DFT results

Nb2GaN [P63/mmc, hexagonal] | optB86b-vdW | average DOS within approximately ±0.4 eV of the Fermi level 0.498 states/eV per atom